Simulation summary

cesium bismuth oxide (CsBiO3) (Pm-3m)
functional: BLYP
remark: doubtful
density of electronic states g(E) within roughly 0.2 eV on either side of the Fermi level: 0.961 states/eV per atom

BaTiPCl (R3m)
functional: PBE
remark: doubtful
density of electronic states g(E) within roughly 0.2 eV on either side of the Fermi level: 0.580 states/eV per atom

palladium iridium nickel germanide (Pd2IrNiGe2) (P-6m2)
functional: PBEsol
density of electronic states g(E) within roughly 0.2 eV on either side of the Fermi level: 0.499 states/eV per atom

Zr (Ibam)
functional: LDA
density of electronic states g(E) within roughly 0.2 eV on either side of the Fermi level: 1.103 states/eV per atom